F-terminated α-quartz SiO2(0001) (9.7 F/nm²), etch step (*O)2SiF2 + HF(g) → (*O)SiF3 + *OH (HF breaking the Si-O back bond), 1.44 nm² surface cell
functional: r2SCAN+rVV10
remark: one edge is a state of the slab's back
computed E_gap (thin slab, incl. surface states, before reaction): 6.57 eV
computed thin-slab band gap including surface states at the transition state: 6.55 eV
computed band gap of the thin slab with adsorbed products, including surface states: 6.56 eV

amorphous InGaZnO4 of low density (5.53 g/cm³), O atom (bonded to 2 In and 2 Zn; 3.35 Å from the defect) at an O vacancy holding one H (charge +1; as H on metal; the missing O was bonded to 3 In and 1 Ga; nearest metals Ga at 1.9 Å, In at 2.2 Å, In at 2.4 Å, In at 2.6 Å and Zn at 3.3 Å)
functional: LAK on r2SCAN geometries
remark: such values missed their lab check; a learned potential made the glass; includes a lasting rearrangement of the glass
¹⁷O quadrupole coupling constant (C_Q): -2.50 MHz